Simulation summary

crystal  case  theory  remark  initial-state O 1s core-level shift (CLS) from the mean O binding energy in the defect-free film [eV]  ΔEB(O 1s, initial state) with respect to the same site in the defect-free cell [eV]
amorphous form of Ga2O3  O atom (bonded to 3 Ga; 2.54 Å from the defect) at an O vacancy (charge +2; the missing O was bonded to 3 Ga; nearest metals Ga at 1.7 Å, Ga at 2.0 Å, Ga at 2.0 Å, Ga at 3.0 Å and Ga at 3.5 Å)  r²SCAN  not checked against measurements; a learned potential made the glass; includes a lasting rearrangement of the glass; without the cell's charged background, about 0.2 eV higher per unit of positive charge; with the core hole its sign may differ  0.07  -0.02
a-InGaZnO4 cooled at a rate of 3 × 10¹² K/s  O atom (of a hydroxyl; neighbours Zn at 1.96 Å (which has 4 O), Zn at 2.01 Å (5 O); H at 0.968 Å; 0.97 Å from the defect) at an O vacancy holding two H (charge +2; as one H on metal and a hydroxyl; the missing O was bonded to 1 In, 1 Ga and 1 Zn; nearest metals In at 2.0 Å, Ga at 2.0 Å, Zn at 2.5 Å, Zn at 2.9 Å and Ga at 2.9 Å)  r²SCAN  not checked against measurements; a learned potential made the glass; without the cell's charged background, about 0.2 eV higher per unit of positive charge; with the core hole its sign may differ  0.45  0.65